Simulation summary

Calculations on CuAu-ordered AsGa2Sb with r2SCAN+rVV10 yield a vibrational free energy (50 K) of 30 meV/atom, a vibrational free energy (100 K) of 25 meV/atom, a vibrational free energy (200 K) of 5 meV/atom, a vibrational free energy (298 K) of -27 meV/atom, a vibrational free energy (600 K) of -166 meV/atom and a vibrational free energy (1000 K) of -410 meV/atom.
With DFT (r2SCAN), we obtain for AgF6Sn [P-1, #2] a vibrational free energy (50 K) of 48 meV/atom, a vibrational free energy (100 K) of 45 meV/atom, a vibrational free energy (200 K) of 30 meV/atom, a vibrational free energy (298 K) of 5 meV/atom, a vibrational free energy (600 K) of -109 meV/atom and a vibrational free energy (1000 K) of -317 meV/atom.
With DFT (r2SCAN), we obtain for SrAl2P2 [P63/mmc] a vibrational free energy (50 K) of 44 meV/atom, a vibrational free energy (100 K) of 42 meV/atom, a vibrational free energy (200 K) of 29 meV/atom, a vibrational free energy (298 K) of 7 meV/atom, a vibrational free energy (600 K) of -101 meV/atom and a vibrational free energy (1000 K) of -304 meV/atom.
With DFT (r2SCAN), we obtain for Ba12Cl5F19 [P-62m] a vibrational free energy (50 K) of 31 meV/atom, a vibrational free energy (100 K) of 26 meV/atom, a vibrational free energy (200 K) of 7 meV/atom, a vibrational free energy (298 K) of -24 meV/atom, a vibrational free energy (600 K) of -160 meV/atom and a vibrational free energy (1000 K) of -401 meV/atom.
With DFT (r2SCAN), we obtain for ErPt3 [Pm-3m, #221] a vibrational free energy (50 K) of 21 meV/atom, a vibrational free energy (100 K) of 15 meV/atom, a vibrational free energy (200 K) of -10 meV/atom, a vibrational free energy (298 K) of -47 meV/atom, a vibrational free energy (600 K) of -205 meV/atom and a vibrational free energy (1000 K) of -474 meV/atom.
With r2SCAN+U, we obtain for CoO6RhSr3 [C2/c, #15] a vibrational free energy (50 K) of 53 meV/atom, a vibrational free energy (100 K) of 51 meV/atom, a vibrational free energy (200 K) of 40 meV/atom, a vibrational free energy (298 K) of 20 meV/atom, a vibrational free energy (600 K) of -81 meV/atom and a vibrational free energy (1000 K) of -271 meV/atom.
Calculations on FeNi2O12P3Sr [Imma, #74] with r2SCAN+U yield a vibrational free energy (50 K) of 88 meV/atom, a vibrational free energy (100 K) of 87 meV/atom, a vibrational free energy (200 K) of 79 meV/atom, a vibrational free energy (298 K) of 66 meV/atom, a vibrational free energy (600 K) of -7 meV/atom and a vibrational free energy (1000 K) of -156 meV/atom.
With DFT (r2SCAN), we obtain for MnCr2Se4 [C2/m] a vibrational free energy (50 K) of 31 meV/atom, a vibrational free energy (100 K) of 27 meV/atom, a vibrational free energy (200 K) of 9 meV/atom, a vibrational free energy (298 K) of -20 meV/atom, a vibrational free energy (600 K) of -152 meV/atom and a vibrational free energy (1000 K) of -387 meV/atom.
Calculations on B-type Er2O5Si with DFT (r2SCAN) yield a vibrational free energy (50 K) of 75 meV/atom, a vibrational free energy (100 K) of 74 meV/atom, a vibrational free energy (200 K) of 64 meV/atom, a vibrational free energy (298 K) of 48 meV/atom, a vibrational free energy (600 K) of -37 meV/atom and a vibrational free energy (1000 K) of -203 meV/atom.
Calculations on chalcopyrite AlGaN2 with DFT (r2SCAN) yield a vibrational free energy (50 K) of 89 meV/atom, a vibrational free energy (100 K) of 88 meV/atom, a vibrational free energy (200 K) of 83 meV/atom, a vibrational free energy (298 K) of 73 meV/atom, a vibrational free energy (600 K) of 10 meV/atom and a vibrational free energy (1000 K) of -126 meV/atom.
Calculations on Ca5MgTe6 [C2/m, #12] with r2SCAN+rVV10 yield a vibrational free energy (50 K) of 23 meV/atom, a vibrational free energy (100 K) of 17 meV/atom, a vibrational free energy (200 K) of -8 meV/atom, a vibrational free energy (298 K) of -44 meV/atom, a vibrational free energy (600 K) of -200 meV/atom and a vibrational free energy (1000 K) of -466 meV/atom.
With DFT (r2SCAN), we obtain for orthorhombic antiperovskite Ca3OSi [Pnma, #62] a vibrational free energy (50 K) of 41 meV/atom, a vibrational free energy (100 K) of 38 meV/atom, a vibrational free energy (200 K) of 24 meV/atom, a vibrational free energy (298 K) of 0.0 meV/atom, a vibrational free energy (600 K) of -114 meV/atom and a vibrational free energy (1000 K) of -325 meV/atom.
With r2SCAN+U, we obtain for FeGaLa2O6 [P21/c, #14] a vibrational free energy (50 K) of 57 meV/atom, a vibrational free energy (100 K) of 56 meV/atom, a vibrational free energy (200 K) of 45 meV/atom, a vibrational free energy (298 K) of 27 meV/atom, a vibrational free energy (600 K) of -68 meV/atom and a vibrational free energy (1000 K) of -250 meV/atom.
Calculations on EuHgSn [P63mc] with DFT (r2SCAN) yield a vibrational free energy (50 K) of 14 meV/atom, a vibrational free energy (100 K) of 4 meV/atom, a vibrational free energy (200 K) of -30 meV/atom, a vibrational free energy (298 K) of -77 meV/atom, a vibrational free energy (600 K) of -263 meV/atom and a vibrational free energy (1000 K) of -571 meV/atom.
Calculations on AlGaSb2 [R3m, #160] with r2SCAN+rVV10 yield a vibrational free energy (50 K) of 31 meV/atom, a vibrational free energy (100 K) of 27 meV/atom, a vibrational free energy (200 K) of 6 meV/atom, a vibrational free energy (298 K) of -25 meV/atom, a vibrational free energy (600 K) of -164 meV/atom and a vibrational free energy (1000 K) of -407 meV/atom.
With DFT (r2SCAN), we obtain for CaH2P4O12 [P21/c] a vibrational free energy (50 K) of 119 meV/atom, a vibrational free energy (100 K) of 117 meV/atom, a vibrational free energy (200 K) of 110 meV/atom, a vibrational free energy (298 K) of 97 meV/atom, a vibrational free energy (600 K) of 29 meV/atom and a vibrational free energy (1000 K) of -108 meV/atom.